{"formula": "TiCo2Pt", "sg": "#123", "case": "Au_Pt center, Au doping level: 25%", "xc": "WC", "density of states within about 0.4 eV of the Fermi energy [states/eV per atom]": 0.879, "spin polarization near EF [%]": -58.55, "total spin moment per cell [Bohr magnetons]": 6.131, "largest on-site spin moment [Bohr magnetons]": 0.966}
{"formula": "Y8CN3", "sg": "R-3m", "case": "neutral Y interstitial, 48-atom cell", "xc": "optB88-vdW", "density of states within about 0.4 eV of the Fermi energy [states/eV per atom]": 0.731}
{"formula": "ZrAu3", "sg": "#59", "case": "neutral V_Au center (site 1 of 2), 32 atoms per supercell", "xc": "r²SCAN+D3(BJ)-ATM", "density of states within about 0.4 eV of the Fermi energy [states/eV per atom]": 0.450}
{"formula": "Ta5WC6", "sg": "#12", "xc": "GGA-PBEsol", "density of states within about 0.4 eV of the Fermi energy [states/eV per atom]": 0.354}
{"formula": "NbRh", "sg": "#123", "xc": "GGA-PBEsol", "density of states within about 0.4 eV of the Fermi energy [states/eV per atom]": 0.834}
{"formula": "Mo3VSe8", "sg": "#25", "case": "neutral v_Mo center (site 3 of 3), 24 atoms per supercell", "xc": "r²SCAN", "density of states within about 0.4 eV of the Fermi energy [states/eV per atom]": 0.621}
{"formula": "Cu2AlS3", "sg": "#9", "case": "Pb_Al center, 1-in-6 replacement", "xc": "SCAN+rVV10", "density of states within about 0.4 eV of the Fermi energy [states/eV per atom]": 0.475}
{"formula": "Pd2Si", "sg": "#225", "case": "Al_Si center, 1-in-8 replacement", "xc": "MGGAC", "density of states within about 0.4 eV of the Fermi energy [states/eV per atom]": 0.424}
{"formula": "TaTiCu3Ga", "sg": "#38", "xc": "r²SCAN", "density of states within about 0.4 eV of the Fermi energy [states/eV per atom]": 0.873, "mixing energy relative to Ti2Cu3Ga and Ta2Cu3Ga in the Cmmm structure [meV per atom]": 33.06}
{"formula": "Ag8P", "sg": "#139", "case": "neutral V_Ag center (next to 11 Ag and 1 P), 27 atoms per supercell", "xc": "MS1", "density of states within about 0.4 eV of the Fermi energy [states/eV per atom]": 0.297}
{"formula": "AlB2-type TiB2", "sg": "P6/mmm", "case": "Re substituting for Ti, 1 in 8", "xc": "HSEsol", "density of states within about 0.4 eV of the Fermi energy [states/eV per atom]": 0.195}
{"formula": "VPt4SSe9", "sg": "#156", "case": "neutral Pt_Se center (site 9 of 9), 45 atoms per supercell", "xc": "r²SCAN+D3(BJ)-ATM", "density of states within about 0.4 eV of the Fermi energy [states/eV per atom]": 0.237, "spin polarization near EF [%]": 46.88, "total spin moment per cell [Bohr magnetons]": 3.928, "largest on-site spin moment [Bohr magnetons]": 1.564}
{"formula": "La2Ir4GeAs3", "sg": "P-4m2", "case": "Sn substituting for Ge, 1 in 4", "xc": "HSE06", "density of states within about 0.4 eV of the Fermi energy [states/eV per atom]": 0.363}
{"formula": "1T-SiTe2", "xc": "rVV10", "density of states within about 0.4 eV of the Fermi energy [states/eV per atom]": 0.541}
{"formula": "Zr4PtAg", "sg": "#123", "case": "neutral Pt_Ag center, 24 atoms per supercell", "xc": "r²SCAN", "density of states within about 0.4 eV of the Fermi energy [states/eV per atom]": 0.616}
{"formula": "Ca2LaCu4Si4", "sg": "#71", "xc": "r²SCAN+SOC", "density of states within about 0.4 eV of the Fermi energy [states/eV per atom]": 0.413}